First-principles data

* InGa₄NAs₄(11-20) (space group R3m), 5.9 Å thick: r2SCAN+D3(BJ) ionization energy 5.30 eV
* Mn₂Ag₂AsS₆ (space group C2/m): r²SCAN (remark: not the ground state) density of states within about 0.4 eV of the Fermi level 0.374 states/eV per atom, spin polarisation near the Fermi level 45.00 %, largest spin moment on one atom 3.321 μB